| compound | symmetry | functional | highest Ag on-site moment magnitude within atom-centered spheres [μ_B] | highest Cl on-site moment magnitude within atom-centered spheres [μ_B] |
|---|---|---|---|---|
| triclinic AgH<sub>2</sub>Cl<sub>4</sub> | P-1 | HSE06 | 0.42 | 0.24 |